Calculated properties

PBEsol run on YInN2 (R-3m) finished: wavenumber of the lowest-lying optical phonon at the Brillouin zone centre (negative if imaginary) = 108.5 cm-1, ⟨ε_∞⟩ = 8.817, directionally averaged long-wavelength refractive index = 2.969